DFT results

[HSE06 + spin-orbit coupling] AgTaS3 (space group Cmcm), holes: thermopower S with 1e+18 carriers/cm³ at 600 K = 337 uV/K, thermopower S with 1e+19 carriers/cm³ at 600 K = 310 uV/K, thermopower S with 1e+20 carriers/cm³ at 600 K = 135 uV/K
[HSE06 + spin-orbit coupling] glaserite-type K3LuV2O8, p-type carriers: thermopower S with 1e+18 carriers/cm³ at 600 K = 814 uV/K, thermopower S with 1e+19 carriers/cm³ at 600 K = 616 uV/K, thermopower S with 1e+20 carriers/cm³ at 600 K = 417 uV/K, thermopower S with 1e+21 carriers/cm³ at 600 K = 218 uV/K